orthorhombic Nb13W3 (Amm2, #38), neutral vacant niobium site (site 7 of 7), supercell size: 32 atoms by vdW-DF2 → density of states within about 0.4 eV of the Fermi energy 1.138 states/eV per atom
MoRu5Al4 (P4/mmm), Cd substituting for Al (8-fold site), 1 in 16 by r2SCAN meta-GGA → density of states within about 0.4 eV of the Fermi energy 0.697 states/eV per atom
monoclinic Ca2RuIrO6 (C2/m, #12) by GGA-PBEsol → density of states within about 0.4 eV of the Fermi energy 0.605 states/eV per atom, DOS spin polarization near E_F -2.25 %, maximum atom-resolved spin moment 0.197 μB
RuWO5 (Amm2), P substituting for O (next to 2 Ru and 1 W), 1 in 20 by GGA-PBEsol → density of states within about 0.4 eV of the Fermi energy 0.257 states/eV per atom